| Formula | Space group | Case | Theory | Remark | Result |
|---|---|---|---|---|---|
| Sn2Li7 | Cmmm, no. 65 | - | PBE+rVV10L | - | electronic DOS in a window of about ±0.4 eV centered on the Fermi energy 0.165 states/eV per atom |
| PbSnBa2O6(1 0 0) surface | I4/m, no. 87 | 11.8 Å film | r²SCAN | - | computed band-gap energy 0.62 eV |
| GeSi2N4 | Pm, no. 6 | - | HSE06@PBE | - | computed largest energy gap near the Fermi level 5.207 eV; computed HOMO-LUMO gap 5.207 eV |
| AlGaO3(1 0 0) surface | Pmn2_1, no. 31 | 9.2 Å film | PBEsol | doubtful: the cells may differ in a second way, such as a distortion that only some of them made, so their differences needn't come from the stated change | electron affinity (EA) 4.35 eV |